ωB97M-V//ωB97X-D3(BJ) gives the gas-phase dissociation Ir(thd)(CO)⁺ → Ir(CO)⁺ + thd (thd: 2,2,6,6-tetramethyl-3,5-heptanedionato) (remark: not checked against measurements) a ΔE of dissociation at 0 K of 4.85 eV.

ωB97M-V//ωB97X-D3(BJ) predicts that CoI⁻ formation by gas-phase elimination of atomic O from CoOI⁻ (remark: not checked against measurements; unsure, as CCSD(T) disagrees; a ground state's spin is unsure) has a ΔE of dissociation at 0 K of 5.34 eV.

ωB97M-V//ωB97X-D3(BJ) predicts that the gas-phase dissociation RhF(CO)3⁻ → Rh(CO)3 + F⁻ (remark: not checked against measurements) has a ΔE of dissociation at 0 K of 2.17 eV.

ωB97M-V//ωB97X-D3(BJ) predicts that the dissociation of gas-phase CHFClI⁺ into CHClI⁺ and F (remark: not checked against measurements) has a ΔE of dissociation at 0 K of 2.71 eV.

ωB97M-V//ωB97X-D3(BJ) predicts that the gas-phase dissociation NbH2⁻ → NbH + H⁻ (remark: not checked against measurements) has a ΔE of dissociation at 0 K of 2.93 eV.

ωB97M-V//ωB97X-D3(BJ) gives the gas-phase fragmentation reaction [Si3H8]⁺ → [SiH3]⁺ + Si2H5 (remark: not checked against measurements) a ΔE of dissociation at 0 K of 2.08 eV.

ωB97M-V//ωB97X-D3(BJ) gives the gas-phase reaction NbO(NH2)3⁻ → NbO(NH2)2⁻ + NH2 (remark: not checked against measurements) a ΔE of dissociation at 0 K of 3.49 eV.

ωB97M-V//ωB97X-D3(BJ) predicts that the gas-phase dissociation Ga(OMe)⁺ → Ga + OCH3⁺ (rearranged) (remark: not checked against measurements) has a ΔE of dissociation at 0 K of 2.28 eV.